Computed values

Task: estimate the DFT (LDA) result for a nanosheet of MoTe₄W (Pmmn) (1-layer).
Answer: calculated band gap 1.18 eV

Q: What does DFT (PBEsol) give for the (112̄0) surface of Hg₅SSe₂Te₂ (R3m) (film 4.4 angstroms in thickness)?
A: The calculated band gap is 1.19 eV.

Task: estimate the DFT (PBEsol) result for the (100) surface of LaIrSi3 (I4mm) (6.4 Å film).
Answer: calculated band gap 0.00 eV
When bulk LaIrSi3 (I4mm) is measured, the band gap is 0 eV (a metal, no gap).

Q: What does r2SCAN+SOC give for a (110)-oriented film of SrF₂ (strontium difluoride) (t ≈ 8 Å, outermost Sr atoms replaced with Pb)?
A: The calculated band gap is 4.45 eV.